Calculated properties

Crystal, Space group, Functional, Result
tetragonal Al2Te5, "I4/m, tetragonal", r2SCAN+rVV10, elastic constant (C11) 48.4 GPa; elastic constant (C12) 0.9 GPa; elastic constant (C13) 11.9 GPa; elastic constant (C33) 71.9 GPa; elastic constant (C44) 19.8 GPa; elastic constant (C66) 18.2 GPa
tetragonal Ga3Au4, "I4/mmm, tetragonal", r²SCAN, absorption of a small sphere in water (400 to 700 nm) 12 μm²/μm³; absorption of a small sphere in water (700 to 1350 nm) 2.7 μm²/μm³
monoclinic CuCl5, "P2/m, monoclinic", r2SCAN+rVV10, nearest neighbours (Cl–Cl) 2.22 Å; nearest neighbours (Cu–Cl) 2.24 Å
tetragonal MgAg2Br4, "I-42m, tetragonal", r2SCAN+rVV10, hole mass (in the ab plane) 2.0 m_e; hole mass (along c) 2.7 m_e
Y4CuZn2Ga, R-3m, r²SCAN, absorption of a small sphere in water (400 to 700 nm) 15 μm²/μm³; absorption of a small sphere in water (700 to 1350 nm) 7.5 μm²/μm³
monoclinic ReYbCa2O6, "P21/c, monoclinic", HSE, theoretical least direct gap 1.49 eV
monoclinic PuRbCsO3, "C2/c, monoclinic", r2SCAN+U, volume 24.4 Å³ per atom
tetragonal Pt9Fe2Mn, "P4/mmm, tetragonal", r²SCAN, nearest neighbours (Fe–Pt) 2.72 Å; nearest neighbours (Pt–Pt) 2.74 Å; nearest neighbours (Mn–Pt) 2.75 Å
C4H5NO3, P212121, HSE, theoretical least direct gap 5.82 eV; theoretical band gap with spin-orbit coupling 5.82 eV
Zr2GeAs, R-3m, r²SCAN, reflectance (450 nm) 46 %; reflectance (550 nm) 53 %; reflectance (633 nm) 46 %; reflectance (650 nm) 45 %
triclinic C28H34CuN4O6, "P-1, triclinic", r2SCAN+rVV10, hole mass (at 14° from c) 42 m_e
TiVMoAl, F-43m, r²SCAN, volume 15.1 Å³ per atom